{"formula": "Sn5Sb", "sg": "#191", "xc": "r2SCAN meta-GGA", "D(E_F) with spin-orbit interaction [per eV per atom]": 0.44}
{"formula": "K3ClF6", "sg": "P21/c", "xc": "r2SCAN meta-GGA", "electronic band gap at the r2SCAN level without SOC [eV]": 3.30}